Within ωB97M(2)//PBE0-D3(BJ), the gas-phase reaction MoPhCl5 → MoCl5 + Ph (remark: not checked against measurements) is found to have a bond dissociation enthalpy (BDE) at 298 K of 96.4 kJ mol⁻¹.
the gas-phase reaction ScCl2(OH) → ScCl2 + OH was studied in ωB97M-V//PBE0-D3(BJ) (remark: not checked against measurements), where its bond dissociation enthalpy (BDE) at 298 K equals 527.5 kJ mol⁻¹, its Gibbs free energy of reaction at 298 K and 1 bar equals 486 kJ mol⁻¹, its Gibbs free energy of reaction at 500 K and 1 bar equals 457 kJ mol⁻¹ and its Gibbs free energy of reaction at 700 K and 1 bar equals 429 kJ mol⁻¹.
the gas-phase reaction Ti(OH)(OMe)3 → Ti(OH)(OMe)2 + OMe was studied in r2SCAN-D4//PBE0-D3(BJ) (remark: not checked against measurements), where its bond dissociation enthalpy (BDE) at 298 K equals 394.2 kJ mol⁻¹.
the gas-phase reaction NbOF3 → NbOF2 + F was studied in ωB97M-V//PBE0-D3(BJ) (remark: not checked against measurements), where its bond dissociation enthalpy (BDE) at 298 K equals 600.9 kJ mol⁻¹, its Gibbs free energy of reaction at 298 K and 1 bar equals 555 kJ mol⁻¹, its Gibbs free energy of reaction at 500 K and 1 bar equals 524 kJ mol⁻¹ and its Gibbs free energy of reaction at 700 K and 1 bar equals 493 kJ mol⁻¹.